We ran PBEsol on LaAlSn2 in P-3m1 and found that its lowest zone-centre optic mode frequency (negative when imaginary) is 52.98 1/cm, its phonon-induced electrical resistivity parallel to the basal plane at 300 K is 67.50 μΩ·cm, its c-axis resistivity due to electron-phonon scattering at 300 K is 154.1 μΩ·cm, its electron-phonon coupling strength λ is 0.720 and its electronic MFP λ_e (T = 300 K) is 3.602 nm.
When CdZn2SeTe2 in P2 (uniaxially strained by -1.2% along [010]) is calculated with PET-OMAD-S (machine-learned potential), the lowest zone-centre optic mode frequency (negative when imaginary) is 27.09 1/cm.
When Nb3C2 in P4/mbm is calculated with HSE06, the lowest zone-centre optic mode frequency (negative when imaginary) is 109.6 1/cm.
When Hf4PtZn in P4/mmm is calculated with PBEsol, the lowest zone-centre optic mode frequency (negative when imaginary) is 66.74 1/cm, the phonon-induced electrical resistivity parallel to the basal plane at 300 K is 35.54 μΩ·cm, the c-axis resistivity due to electron-phonon scattering at 300 K is 51.63 μΩ·cm, the electron-phonon coupling strength λ is 0.500 and the electronic MFP λ_e (T = 300 K) is 4.010 nm.
When Be3Cd3Se2Te4 in P3m1 is calculated with PBEsol, the lowest zone-centre optic mode frequency (negative when imaginary) is 15.82 1/cm.
When brookite TiO2 in Pbca (+6.75% shear strain between [100] and [001]) is calculated with rigid-ion Morse (force field), the lowest zone-centre optic mode frequency (negative when imaginary) is 146.1 1/cm.
When TlBiSe2 in R3m is calculated with HISS, the lowest zone-centre optic mode frequency (negative when imaginary) is 37.23 1/cm.
We ran PET-OMat-S (machine-learned potential) on Sc2ZrZnN in P4/mmm and found that its lowest zone-centre optic mode frequency (negative when imaginary) is 130.0 1/cm.
We ran HSE06 on La2Sn2Te in R-3m and found that its lowest zone-centre optic mode frequency (negative when imaginary) is 75.01 1/cm.
When Y2Cu2GeSn in P-6m2 is calculated with PBEsol, the lowest zone-centre optic mode frequency (negative when imaginary) is -81.97 1/cm.
We ran Stillinger-Weber (force field) on CdHgZnS3 in Pmm2 and found that its lowest zone-centre optic mode frequency (negative when imaginary) is 43.18 1/cm.
We ran PBEsol on PdSb2 in Pnnm (uniaxially strained by -2.4% along [010]) and found that its lowest zone-centre optic mode frequency (negative when imaginary) is 68.77 1/cm.